r²SCAN+rVV10 run on AlCl₃ on an otherwise clean Re(0001) surface, non-dissociative adsorption, θ = 0.95 nm⁻² (remark: this method missed its lab check; counts from the monomer, though the vapour can be largely dimers) finished: ΔE_ads (negative means binding) = -2.63 eV